Simulation summary

According to ωB97X-D3(BJ), gaseous Sn(NHMe)(NEtMe)⁺ (doublet, cation of: (ethylmethylamido)(methylamido)tin) has a smallest tin–nitrogen internuclear separation (central atom to ligand) of 1.978 Å, a maximum centre-to-ligand Sn–N distance of 2.263 Å and a θ_N-Sn-N of 90 °.
At the ωB97X-D3(BJ) level, gaseous Sn(NHMe)(NEtMe)⁻ (doublet, anion of: (ethylmethylamido)(methylamido)tin) shows a smallest tin–nitrogen internuclear separation (central atom to ligand) of 2.123 Å, a maximum centre-to-ligand Sn–N distance of 2.130 Å and a θ_N-Sn-N of 91 °.
According to ωB97X-D3(BJ), gaseous Sn(NHMe)(NEtMe) (name: (ethylmethylamido)(methylamido)tin) has a smallest tin–nitrogen internuclear separation (central atom to ligand) of 2.020 Å, a maximum centre-to-ligand Sn–N distance of 2.027 Å and a θ_N-Sn-N of 97 °.
At the ωB97X-D3(BJ) level, gaseous Sn(NH2)4⁻ (doublet, anion of: tetraamidotin) shows a smallest tin–nitrogen internuclear separation (central atom to ligand) of 2.085 Å, a maximum centre-to-ligand Sn–N distance of 2.182 Å, a minimum bond angle θ(N–Sn–N) of 91 ° and a largest nitrogen–tin–nitrogen bond angle of 177 °.
At the PBE0-D3(BJ) level, gaseous Sn(NH2)2(NMe2)2 shows a min. d(Sn-N) (central atom–ligand) of 2.018 Å, a r_max(Sn–N), central atom to ligand of 2.028 Å, a central Sn atomic charge from intrinsic atomic orbitals of 1.51 e and a q_Bader(Sn), central atom of 2.17 e.